Computed values

scheelite-type KTcO4 (space group I41/a), at 300 K | r2SCAN meta-GGA | tunnelling percent of conductivity 18
BaPdO3 (space group P63cm), at 300 K | r2SCAN meta-GGA | tunnelling percent of conductivity 3
orthorhombic Ba$_2$PtH$_6$ (space group Cmce), T = 300 K | r2SCAN meta-GGA | tunnelling percent of conductivity 6